DFT results

LAK on r²SCAN geometries predicts that an O atom (neighbours Ga at 1.89 Å (which has 3 O), Ga at 1.89 Å (4 O), Ga at 1.89 Å (3 O); 2.65 Å from the defect) at an O vacancy holding one H (charge 0; as H on metal; the missing O was bonded to 2 Ga and 1 Zn; nearest metals Zn at 1.9 Å, Ga at 2.0 Å, Ga at 2.5 Å, Ga at 2.7 Å and Ga at 3.2 Å) in gallium zinc oxide (amorphous, 2 Ga per 1 Zn) (remark: a learned potential made the glass; this form is never the stable one in HSE06) has a net s spin on the atom (in its PAW sphere) of 0.008 electrons and a net p spin on the atom (in its PAW sphere) of 0.086 electrons.

HSE06 on r²SCAN geometries predicts that an O atom (neighbours Ga at 1.87 Å (which has 4 O), In at 2.06 Å (5 O), In at 2.18 Å (4 O); 2.77 Å from the defect) at an O vacancy (charge +1; the missing O was bonded to 3 In and 1 Zn; nearest metals In at 2.0 Å, Zn at 2.0 Å, In at 2.4 Å, In at 2.8 Å and Zn at 3.7 Å) in amorphous InGaZnO_x (In/Ga/Zn molar ratio 1/1/2) (remark: a learned potential made the glass; this form is never the stable one in HSE06) has a net s spin on the atom (in its PAW sphere) of 0.013 electrons and a net p spin on the atom (in its PAW sphere) of 0.061 electrons.

HSE06 on r²SCAN geometries predicts that an In atom (neighbours O at 2.10, 2.11, 2.17, 2.24 and 2.25 Å; nearest metal In at 3.10 Å; 3.14 Å from the defect) at an O vacancy (charge +1; the missing O was bonded to 2 Ga and 1 Zn; nearest metals Ga at 1.7 Å, Zn at 2.0 Å, Ga at 2.3 Å, Zn at 3.0 Å and In at 3.1 Å) in amorphous InGaZnO_x (In/Ga/Zn molar ratio 2/1/2) (remark: a learned potential made the glass; it may ionize in a larger cell; this form is never the stable one in HSE06) has a net s spin on the atom (in its PAW sphere) of 0.003 electrons, a net p spin on the atom (in its PAW sphere) of 0.000 electrons and a net d spin on the atom (in its PAW sphere) of 0.000 electrons.

r2SCAN gives a Zn atom (neighbours O at 1.92, 1.96, 2.00 and 2.33 Å; nearest metal Zn at 2.93 Å; 1.73 Å from the defect) at an O vacancy (charge +1; the missing O was bonded to 1 In and 2 Zn; nearest metals Zn at 1.7 Å, In at 1.9 Å, Zn at 2.3 Å, In at 3.3 Å and Zn at 3.3 Å) in amorphous InGaZnO4 (cooled at 270 K/ps) (remark: a learned potential made the glass; it may ionize in a larger cell; this form is never the stable one in HSE06) a net s spin on the atom (in its PAW sphere) of 0.012 electrons, a net p spin on the atom (in its PAW sphere) of 0.014 electrons and a net d spin on the atom (in its PAW sphere) of 0.012 electrons.

HSE06 on r²SCAN geometries predicts that an O atom (neighbours Zn at 1.98 Å (which has 5 O), Zn at 2.07 Å (4 O), Zn at 2.09 Å (5 O), In at 2.20 Å (5 O); 2.34 Å from the defect) with the most spin in its sphere at an O vacancy holding two H (charge +1; as two H on metals; the missing O was bonded to 3 In; nearest metals In at 2.1 Å, In at 2.1 Å, In at 2.2 Å, Zn at 3.3 Å and Zn at 3.4 Å) in indium zinc oxide (amorphous, 5 In per 1 Zn) (remark: a learned potential made the glass; the structure isn't a minimum in HSE06; this form is never the stable one in HSE06) has a net s spin on the atom (in its PAW sphere) of 0.007 electrons and a net p spin on the atom (in its PAW sphere) of 0.227 electrons.

LAK on r²SCAN geometries predicts that a Zn atom (neighbours O at 1.90, 1.95 and 2.09 Å; nearest metal Zn at 2.66 Å; 1.29 Å from the defect) with the most spin in its sphere at an O vacancy (charge +1; the missing O was bonded to 1 In and 3 Zn; nearest metals Zn at 1.3 Å, Zn at 1.7 Å, Zn at 2.3 Å, In at 2.6 Å and Zn at 3.3 Å) in indium zinc oxide (amorphous, 1 In per 5 Zn) (remark: a learned potential made the glass; it may ionize in a larger cell; this form is never the stable one in HSE06) has a net s spin on the atom (in its PAW sphere) of 0.061 electrons, a net p spin on the atom (in its PAW sphere) of 0.055 electrons and a net d spin on the atom (in its PAW sphere) of 0.004 electrons.

HSE06 on r²SCAN geometries gives an O atom (neighbours Zn at 2.07 Å (which has 4 O), In at 2.09 Å (4 O), In at 2.13 Å (5 O), In at 2.64 Å (5 O); 2.39 Å from the defect) at an O vacancy (charge +1; the missing O was bonded to 2 In and 1 Zn; nearest metals Zn at 1.7 Å, In at 1.8 Å, In at 2.3 Å, In at 3.3 Å and Zn at 3.6 Å) in indium zinc oxide (amorphous, 1 In per 2 Zn) (remark: a learned potential made the glass; this form is never the stable one in HSE06) a net s spin on the atom (in its PAW sphere) of 0.005 electrons and a net p spin on the atom (in its PAW sphere) of 0.046 electrons.

HSE06 on r²SCAN geometries predicts that a Zn atom (neighbours O at 1.89, 1.98, 1.99 and 2.14 Å; H at 1.71 Å; nearest metal Zn at 2.77 Å; 1.71 Å from the defect) at interstitial H (charge 0; as H on metal; nearest metals Zn at 1.7 Å, Zn at 1.7 Å, Zn at 2.4 Å, Ga at 3.0 Å and Ga at 3.3 Å) in gallium zinc oxide (amorphous, 1 Ga per 5 Zn) (remark: a learned potential made the glass; this form is never the stable one in HSE06) has a net s spin on the atom (in its PAW sphere) of -0.013 electrons, a net p spin on the atom (in its PAW sphere) of -0.012 electrons and a net d spin on the atom (in its PAW sphere) of 0.093 electrons.

r2SCAN predicts that an H atom (nearest O at 0.991 and 1.82 Å; its O has Ga at 1.87 Å (which has 4 O), Ga at 1.96 Å (5 O)) at an O vacancy holding two H (charge +1; as one H on metal and a hydroxyl; the missing O was bonded to 3 Ga; nearest metals Ga at 2.0 Å, Ga at 2.2 Å, Ga at 2.6 Å, Ga at 2.7 Å and Ga at 2.9 Å) in amorphous Ga2O3 (remark: a learned potential made the glass; this form is never the stable one in HSE06) has a net s spin on the atom (in its PAW sphere) of 0.005 electrons.

HSE06 on r²SCAN geometries predicts that an H atom (neighbours In at 1.98 Å (which has 5 O), In at 2.00 Å (5 O); nearest O at 2.46 and 2.60 Å) at an O vacancy holding one H (charge 0; as H on metal; the missing O was bonded to 1 In and 2 Ga; nearest metals Ga at 1.8 Å, Ga at 1.9 Å, In at 2.2 Å, Ga at 3.5 Å and Ga at 3.8 Å) in amorphous InGaZnO_x (In/Ga/Zn molar ratio 2/3/1) (remark: a learned potential made the glass; this form is never the stable one in HSE06) has a net s spin on the atom (in its PAW sphere) of 0.017 electrons.

r2SCAN gives a Ga atom (neighbours O at 1.84, 1.85 and 1.93 Å; nearest metal Zn at 2.97 Å; 1.85 Å from the defect) with the most spin in its sphere at an O vacancy (charge +1; the missing O was bonded to 2 Ga and 2 Zn; nearest metals Ga at 1.9 Å, Zn at 2.4 Å, Zn at 2.4 Å, Ga at 2.7 Å and Ga at 3.5 Å) in amorphous InGaZnO_x (In/Ga/Zn molar ratio 1/3/6) (remark: a learned potential made the glass; this form is never the stable one in HSE06) a net s spin on the atom (in its PAW sphere) of 0.127 electrons, a net p spin on the atom (in its PAW sphere) of 0.113 electrons and a net d spin on the atom (in its PAW sphere) of 0.004 electrons.

LAK on r²SCAN geometries predicts that an O atom (neighbours Ga at 1.86 Å (which has 4 O), Ga at 1.92 Å (3 O), Ga at 1.92 Å (4 O); 2.67 Å from the defect) at an O vacancy (charge +1; the missing O was bonded to 1 In and 2 Ga; nearest metals In at 1.4 Å, Ga at 1.8 Å, Ga at 3.2 Å, Ga at 3.3 Å and Ga at 3.4 Å) in amorphous In-Ga-Zn oxide (In:Ga:Zn = 1:4:1) (remark: a learned potential made the glass; this form is never the stable one in HSE06) has a net s spin on the atom (in its PAW sphere) of 0.006 electrons and a net p spin on the atom (in its PAW sphere) of 0.058 electrons.